DFT results

compound & case & theory & remark & isotropic Ni-61 hyperfine coupling of the atom with the most spin (charge state -1) [MHz] \\
\hline
Ni on Si's site near the interface of pseudomorphic Si0.75Ge0.25 on Si(001) & 1.9 Å into the Si from interface 1, at a site bonded to 4 Si & HSE & one site in one model; this method missed its lab check & 33.2 \\